Calculated properties

* tetragonal ordered Mg0.25Cd0.75S (P-4m2): PBEsol lowest optical phonon frequency at Γ (imaginary shown as negative) 47.14 1/cm, directionally averaged lattice thermal conductivity κL at 300 K 8.473 W m-1 K-1, κph(300 K) perpendicular to the c axis 9.215 W m-1 K-1, direction-averaged lattice contribution to the thermal conductivity at 300 K with every element isotopically pure 8.711 W m-1 K-1